DFT results

amorphous Ga-Zn oxide (Ga:Zn = 1:5), O atom (neighbours Ga at 1.82 Å (which has 4 O), Zn at 1.93 Å (4 O), Zn at 1.96 Å (3 O); 2.5 Å from the defect) at an O vacancy (charge 0; the missing O was bonded to 1 Ga and 3 Zn; nearest metals Zn at 1.5 Å, Zn at 1.6 Å, Zn at 1.6 Å, Ga at 2.6 Å and Zn at 3.2 Å), 1 eV broadening, energy scale calibrated to ZnO's measured peak | r²SCAN with a full core hole (remark: such values missed their lab check; a learned potential made the glass) | onset energy of the oxygen K-edge NEXAFS spectrum at the 0.25 Mb level: 531.43 eV | O K-edge XAS centroid (528–548 eV): 538.75 eV | photon energy of the 1st of 4 absorption maxima at the oxygen K edge: 534.0 eV | O K-edge photoabsorption peak location (no. 2 of 4): 537.4 eV | E_peak (O K-edge absorption, peak 3 of 4): 542.0 eV | energy position of peak 4 of 4 in the O K-edge X-ray absorption near-edge structure: 544.1 eV
non-crystalline In-Ga oxide of metal composition In:Ga = 2:1, random O atom, defect-free | r²SCAN with a full core hole (remark: such values missed their lab check; a learned potential made the glass) | photon energy at which the O K-edge absorption cross-section rises to 0.25 Mb (mean of 64 sites, 1 eV broadening, calibrated on the experimental ZnO peak): 531.93 eV | O K-edge XANES onset energy (minimum across 64 sites, 0.25 Mb cross-section criterion, 1 eV broadening, energy scale aligned with the measured ZnO peak): 530.50 eV | 64-site maximum of the O K-shell photoabsorption threshold Eth (0.25 Mb crossing, 1 eV smearing, calibrated to the experimental ZnO peak position): 532.93 eV | standard deviation (1σ) of the O K-edge absorption onset over 64 sites: 0.49 eV | O K-edge XANES onset at 0.25 Mb (mean of the 10 sites with 2 In and 1 Ga nearest neighbours, broadened by 1 eV, energy scale aligned to the measured ZnO peak): 531.78 eV | O K-edge XANES onset at 0.25 Mb (mean of the 10 sites with 2 In and 2 Ga nearest neighbours, broadened by 1 eV, energy scale aligned to the measured ZnO peak): 532.45 eV
non-crystalline In-Ga oxide of metal composition In:Ga = 1:5, O atom (neighbours Ga at 1.86 Å (which has 4 O), Ga at 1.88 Å (5 O), Ga at 2.20 Å (5 O)), quenched structure 8, no defects, broadening of 1 eV, energy axis shifted so the ZnO peak matches experiment | r²SCAN with a full core hole (remark: such values missed their lab check; a learned potential made the glass) | onset energy of the oxygen K-edge NEXAFS spectrum at the 0.25 Mb level: 532.64 eV | O K-edge XAS centroid (528–548 eV): 538.65 eV | photon energy of the 1st of 3 absorption maxima at the oxygen K edge: 534.5 eV | O K-edge photoabsorption peak location (no. 2 of 3): 539.3 eV | E_peak (O K-edge absorption, peak 3 of 3): 544.8 eV
InGaZnO₄ (amorphous), O atom (neighbours Ga at 1.85 Å (which has 4 O), Ga at 1.98 Å (5 O), In at 2.25 Å (5 O); 2.39 Å from the defect) at an O vacancy (charge +2; the missing O was bonded to 2 Ga and 1 Zn; nearest metals Zn at 2.1 Å, Ga at 2.4 Å, Zn at 2.9 Å, Ga at 2.9 Å and In at 3.1 Å), broadening of 1 eV, energy axis shifted so the ZnO peak matches experiment | r²SCAN with half a core hole (remark: such values missed their lab check; a learned potential made the glass) | onset energy of the oxygen K-edge NEXAFS spectrum at the 0.25 Mb level: 531.86 eV | O K-edge XAS centroid (528–548 eV): 538.53 eV | photon energy of the 1st of 3 absorption maxima at the oxygen K edge: 533.6 eV | O K-edge photoabsorption peak location (no. 2 of 3): 538.7 eV | E_peak (O K-edge absorption, peak 3 of 3): 542.6 eV
amorphous Ga-Zn oxide (Ga:Zn = 5:1), O atom (neighbours Ga at 1.91 Å (which has 5 O), Zn at 1.92 Å (5 O), Ga at 2.07 Å (5 O), Zn at 2.13 Å (5 O); 3.68 Å from the defect) at an O vacancy (charge 0; the missing O was bonded to 3 Ga; nearest metals Ga at 1.6 Å, Ga at 1.7 Å, Ga at 2.1 Å, Zn at 2.8 Å and Ga at 3.0 Å), 1 eV broadening, energy scale calibrated to ZnO's measured peak | r²SCAN with half a core hole (remark: such values missed their lab check; a learned potential made the glass) | onset energy of the oxygen K-edge NEXAFS spectrum at the 0.25 Mb level: 531.78 eV | O K-edge XAS centroid (528–548 eV): 539.52 eV | photon energy of the 1st of 2 absorption maxima at the oxygen K edge: 536.0 eV | O K-edge photoabsorption peak location (no. 2 of 2): 541.7 eV
amorphous mixed oxide of indium, gallium and zinc in the atomic proportions 1:1:2, O atom (neighbours Ga at 1.79 Å (which has 4 O), Zn at 1.97 Å (4 O), In at 2.06 Å (5 O); 2.7 Å from the defect) at an O vacancy (charge +2; the missing O was bonded to 2 Ga and 1 Zn; nearest metals Zn at 2.6 Å, Ga at 2.9 Å, Ga at 3.0 Å, Zn at 3.1 Å and Zn at 3.2 Å), broadening of 1 eV, energy axis shifted so the ZnO peak matches experiment | LAK with a full core hole on r²SCAN geometries (remark: such values missed their lab check; a learned potential made the glass; includes a lasting rearrangement of the glass) | onset energy of the oxygen K-edge NEXAFS spectrum at the 0.25 Mb level: 531.86 eV | O K-edge XAS centroid (528–548 eV): 538.38 eV | photon energy of the 1st of 3 absorption maxima at the oxygen K edge: 535.6 eV | O K-edge photoabsorption peak location (no. 2 of 3): 543.6 eV | E_peak (O K-edge absorption, peak 3 of 3): 547.0 eV
non-crystalline Ga-Zn oxide of metal composition Ga:Zn = 1:1, O atom (neighbours Ga at 1.88 Å (which has 4 O), Zn at 1.93 Å (4 O), Ga at 1.96 Å (5 O)), quenched structure 1, no defects, broadening of 1 eV, energy axis shifted so the ZnO peak matches experiment | LAK with a full core hole on r²SCAN geometries (remark: such values missed their lab check; a learned potential made the glass) | onset energy of the oxygen K-edge NEXAFS spectrum at the 0.25 Mb level: 532.20 eV | O K-edge XAS centroid (528–548 eV): 538.70 eV | photon energy of the 1st of 4 absorption maxima at the oxygen K edge: 533.9 eV | O K-edge photoabsorption peak location (no. 2 of 4): 535.8 eV | E_peak (O K-edge absorption, peak 3 of 4): 540.6 eV | energy position of peak 4 of 4 in the O K-edge X-ray absorption near-edge structure: 546.7 eV
amorphous mixed oxide of indium, gallium and zinc in the atomic proportions 1:1:4, O atom (neighbours Ga at 1.83 Å (which has 4 O), Zn at 1.93 Å (4 O), Zn at 1.94 Å (4 O)), quenched structure 5, no defects, broadening of 1 eV, energy axis shifted so the ZnO peak matches experiment | r²SCAN with a full core hole (remark: such values missed their lab check; a learned potential made the glass) | onset energy of the oxygen K-edge NEXAFS spectrum at the 0.25 Mb level: 532.13 eV | O K-edge XAS centroid (528–548 eV): 538.75 eV | photon energy of the 1st of 3 absorption maxima at the oxygen K edge: 535.0 eV | O K-edge photoabsorption peak location (no. 2 of 3): 540.7 eV | E_peak (O K-edge absorption, peak 3 of 3): 547.3 eV
non-crystalline In-Zn oxide of metal composition In:Zn = 5:1, O atom (neighbours In at 2.14 Å (which has 6 O), In at 2.15 Å (7 O), In at 2.19 Å (6 O), In at 2.26 Å (5 O)), quenched structure 6, no defects, broadening of 1 eV, energy axis shifted so the ZnO peak matches experiment | r²SCAN with a full core hole (remark: such values missed their lab check; a learned potential made the glass) | onset energy of the oxygen K-edge NEXAFS spectrum at the 0.25 Mb level: 531.78 eV | O K-edge XAS centroid (528–548 eV): 538.19 eV | photon energy of the 1st of 2 absorption maxima at the oxygen K edge: 533.3 eV | O K-edge photoabsorption peak location (no. 2 of 2): 537.3 eV
amorphous In-Ga-Zn oxide (In:Ga:Zn = 1:3:2), O atom (neighbours Ga at 1.84 Å (which has 4 O), Ga at 2.08 Å (5 O), In at 2.18 Å (6 O)), defect-free, quenched sample 6, 1 eV broadening, energy scale calibrated to ZnO's measured peak | r²SCAN with half a core hole (remark: such values missed their lab check; a learned potential made the glass) | onset energy of the oxygen K-edge NEXAFS spectrum at the 0.25 Mb level: 532.16 eV | O K-edge XAS centroid (528–548 eV): 538.54 eV | photon energy of the 1st of 2 absorption maxima at the oxygen K edge: 535.0 eV | O K-edge photoabsorption peak location (no. 2 of 2): 540.3 eV
Ga₂O₃ (amorphous), O atom (of a hydroxyl; neighbours Ga at 1.88 Å (which has 4 O), Ga at 1.94 Å (5 O); H at 0.976 Å; 0.98 Å from the defect) at interstitial H (charge +1; as a hydroxyl; nearest metals Ga at 2.4 Å, Ga at 2.5 Å, Ga at 3.0 Å, Ga at 3.1 Å and Ga at 3.2 Å), broadening of 1 eV, energy axis shifted so the ZnO peak matches experiment | r²SCAN with a full core hole (remark: such values missed their lab check; a learned potential made the glass) | onset energy of the oxygen K-edge NEXAFS spectrum at the 0.25 Mb level: 534.54 eV | O K-edge XAS centroid (528–548 eV): 539.58 eV | photon energy of the 1st of 2 absorption maxima at the oxygen K edge: 537.4 eV | O K-edge photoabsorption peak location (no. 2 of 2): 540.8 eV
amorphous In-Zn oxide (In:Zn = 1:2), O atom (neighbours Zn at 2.02 Å (which has 4 O), Zn at 2.06 Å (4 O), Zn at 2.08 Å (4 O), In at 2.13 Å (5 O); 2.32 Å from the defect) at an O vacancy (charge +2; the missing O was bonded to 3 In and 2 Zn; nearest metals Zn at 2.2 Å, In at 2.4 Å, In at 2.4 Å, Zn at 2.4 Å and In at 2.6 Å), 1 eV broadening, energy scale calibrated to ZnO's measured peak | r²SCAN with a full core hole (remark: such values missed their lab check; a learned potential made the glass) | onset energy of the oxygen K-edge NEXAFS spectrum at the 0.25 Mb level: 531.69 eV | O K-edge XAS centroid (528–548 eV): 538.51 eV | photon energy of the 1st of 2 absorption maxima at the oxygen K edge: 533.8 eV | O K-edge photoabsorption peak location (no. 2 of 2): 544.7 eV
amorphous mixed oxide of indium, gallium and zinc in the atomic proportions 1:3:6, O atom (neighbours Ga at 1.86 Å (which has 4 O), Ga at 1.90 Å (4 O), Zn at 2.05 Å (4 O), Zn at 2.10 Å (4 O)), quenched structure 8, no defects, broadening of 1 eV, energy axis shifted so the ZnO peak matches experiment | r²SCAN with half a core hole (remark: such values missed their lab check; a learned potential made the glass) | onset energy of the oxygen K-edge NEXAFS spectrum at the 0.25 Mb level: 533.55 eV | O K-edge XAS centroid (528–548 eV): 539.04 eV | photon energy at the only peak of the oxygen K-edge X-ray absorption spectrum: 537.9 eV
non-crystalline In-Zn oxide of metal composition In:Zn = 1:3, O atom (neighbours Zn at 1.96 Å (which has 4 O), Zn at 2.00 Å (4 O), Zn at 2.01 Å (4 O), In at 2.37 Å (6 O)), quenched structure 6, no defects, broadening of 1 eV, energy axis shifted so the ZnO peak matches experiment | r²SCAN with a full core hole (remark: such values missed their lab check; a learned potential made the glass) | onset energy of the oxygen K-edge NEXAFS spectrum at the 0.25 Mb level: 531.71 eV | O K-edge XAS centroid (528–548 eV): 538.54 eV | photon energy of the 1st of 3 absorption maxima at the oxygen K edge: 533.6 eV | O K-edge photoabsorption peak location (no. 2 of 3): 536.7 eV | E_peak (O K-edge absorption, peak 3 of 3): 546.1 eV
amorphous In-Ga-Zn oxide (In:Ga:Zn = 3:1:1), O atom (neighbours Ga at 1.82 Å (which has 4 O), Zn at 1.97 Å (4 O), In at 2.11 Å (5 O)), defect-free, quenched sample 7, 1 eV broadening, energy scale calibrated to ZnO's measured peak | r²SCAN with a full core hole (remark: such values missed their lab check; a learned potential made the glass) | onset energy of the oxygen K-edge NEXAFS spectrum at the 0.25 Mb level: 532.02 eV | O K-edge XAS centroid (528–548 eV): 538.41 eV | photon energy of the 1st of 3 absorption maxima at the oxygen K edge: 534.4 eV | O K-edge photoabsorption peak location (no. 2 of 3): 536.2 eV | E_peak (O K-edge absorption, peak 3 of 3): 541.3 eV
amorphous mixed oxide of indium, gallium and zinc in the atomic proportions 3:2:1, O atom (neighbours Ga at 1.87 Å (which has 4 O), In at 2.08 Å (5 O), Zn at 2.08 Å (5 O), In at 2.20 Å (6 O)), quenched structure 8, no defects, broadening of 1 eV, energy axis shifted so the ZnO peak matches experiment | LAK with a full core hole on r²SCAN geometries (remark: such values missed their lab check; a learned potential made the glass) | onset energy of the oxygen K-edge NEXAFS spectrum at the 0.25 Mb level: 532.59 eV | O K-edge XAS centroid (528–548 eV): 538.58 eV | photon energy of the 1st of 2 absorption maxima at the oxygen K edge: 535.9 eV | O K-edge photoabsorption peak location (no. 2 of 2): 543.2 eV